[hybrid DFT (HSE06)] tetragonal BaNaSF in P4/nmm, No. 129: calculated band gap = 4.34 eV
[SCAN] chalcopyrite AgInS2 in I-42d, Zr substituting for In, 25% Zr (remark: doubtful: the moment doesn't fit the electron count, so bands are partly filled on this k-mesh): net spin moment of the cell = 0.795 μB, largest spin moment on one atom = 0.384 μB
[DFT (PBEsol)] triclinic Ru-Rh-Co-Al compound Ru2RhCo2Al5 in P1, No. 1, Pt substituting for Co (14-fold site), on 1 of 6 sublattice sites: density of states within about 0.4 eV of the Fermi level = 0.440 states/eV per atom
[HISS] trigonal Ra2SrPo3 in P-3m1, No. 164, (10-10) surface, slab thickness = 13.1 Å (remark: doubtful: the cell's symmetry or starting geometry may have kept it from a lower structure): electron affinity = 2.96 eV
[PET-OMAD-S (machine-learned potential)] triclinic hafnium niobium tungsten carbide (Hf4Nb3WC6) in P1, No. 1: bulk modulus = 214 GPa
[hybrid DFT (HSE06)] rhombohedral barium thorium antimonide (BaThSb2) in R-3m, No. 166: calculated smallest direct gap = 0.854 eV
[rev-vdW-DF2] Pt4SSe4Te3 in Pm, neutral Pt vacancy (site 4 of 4), 24-atom cell: density of states within about 0.4 eV of the Fermi level = 0.368 states/eV per atom
[hybrid DFT (HSE06)] tetragonal Ti-Ga compound Ti2Ga3 in P4/m, No. 83, (100) surface, slab thickness = 15.5 Å: calculated band gap = 0.00 eV
[DFT (r2SCAN)] orthorhombic silver nickel gallium fluoride (Ag2NiGaF8) in Cmmm, No. 65: lattice constant a = 7.116 Å, lattice constant b = 7.457 Å, lattice constant c = 6.107 Å
[r2SCAN+rVV10] rhombohedral indium aluminum telluride (InAlTe3) in R3m, No. 160: density of states within about 0.4 eV of the Fermi level = 0.291 states/eV per atom
[DFT (r2SCAN)] orthorhombic ordered Hf0.5Ti0.5GeO4 in Pmmm, No. 47, N substituting for O (next to 2 Ge and 1 Ti), on 1 of 32 sublattice sites: net spin moment of the cell = 1 μB, largest spin moment on one atom = 0.747 μB
[DFT (r2SCAN)] K2NaAg3C6N6 in P-31m, neutral Na-on-Ag antisite, 36-atom cell: calculated widest gap near the Fermi level = 2.897 eV, calculated gap between filled and empty levels = 2.897 eV
[hybrid DFT (HSE06)] lapieite (CuNiSbS3): formation energy = -0.44 eV/atom
[hybrid DFT (HSE06)] rhombohedral nickel tin antimonide (NiSnSb) in R-3m, No. 166, (0001) surface, slab thickness = 21.1 Å: calculated band gap = 0.00 eV
[hybrid DFT (HSE06)] monoclinic La-Pd-Zn compound La2PdZn in P21/m, No. 11: density of states within about 0.4 eV of the Fermi level = 0.722 states/eV per atom
[hybrid DFT (HSE06)] Be2HgZn3S6 in C2: formation energy = -0.87 eV/atom
[BLYP] tetragonal AuAg2SiSe4 in I-42m, No. 121, Al substituting for Si, on 1 of 4 sublattice sites (remark: doubtful: it includes the strain energy of another functional's geometry): substitution energy = -1.29 eV
[DFT-LDA] Pd-Ni compound PdNi4, thin film exposing the (110) face, parent-cubic {100} orientation, thickness of about 9 Å, with replacement of the outermost palladium by platinum: net magnetic moment = 0.62 μB/atom
[HISS] hexagonal Ba-Pd-Cu-Zn compound Ba4PdCuZn2 in P-6m2, No. 187: density of states within about 0.4 eV of the Fermi level = 0.734 states/eV per atom
[DFT (r2SCAN)] cubic cesium vanadium bromide (Cs2VBr6) in Fm-3m, No. 225, Pb substituting for vanadium, on 1 of 4 sublattice sites: net spin moment of the cell = 3 μB, largest spin moment on one atom = 1.168 μB
[evGW0@r2SCAN] rhombohedral bismuth indium oxide (Bi3InO6) in R-3, No. 148, Se substituting for O (4-fold site), on 1 of 24 sublattice sites: calculated widest gap near the Fermi level = 2.964 eV, calculated gap between filled and empty levels = 2.964 eV
[rVV10] monoclinic hafnium tantalum tin selenide (HfTa2SnSe8) in P2/m, No. 10: volume = 25.7 Å³/atom
[hybrid DFT (HSE06)] TiPdZn2 in F-43m, (110) surface, 10.8 Å film (remark: doubtful: it includes the strain energy of another functional's geometry): surface energy = 1.59 J/m2
[HLE16] Ag2SiSe3 in Cmc21, (100) surface, 6.0 Å film: calculated band gap = 2.03 eV